| Crystal | Case | Theory | Remark | Result |
|---|---|---|---|---|
| hydroxylated (001) surface of anatase TiO2, carrying 4.7 terminal OH per nm², with 6.2 HCl per nm² adsorbed | 1.28 nm² cell | r²SCAN+rVV10 | from a provisional projection | mean Cl-Ti ICOHP (added Cl bonded to 1 Ti) -2.74 eV; mean Cl-Ti bond order ICOBI (added Cl bonded to 1 Ti) 0.50 |
| initially bare TiN(111), ending in Ti, after replacing 1.1 N per nm² by 3 Cl each | 0.93 nm² cell | r²SCAN+rVV10 | from a provisional projection; its electronic state is in doubt | mean Cl-Ti ICOHP (added Cl bonded to 3 Ti) -2.32 eV; mean Cl-Ti bond order ICOBI (added Cl bonded to 3 Ti) 0.35 |